Sc<sub>2</sub>MgZr<sub>4</sub> (Cmmm, orthorhombic) / r²SCAN / optical absorption per unit volume of a small spherical particle in water between 400 and 700 nm: 16 μm²/μm³ / optical absorption per unit volume of a small spherical particle in water between 700 and 1350 nm: 5.0 μm²/μm³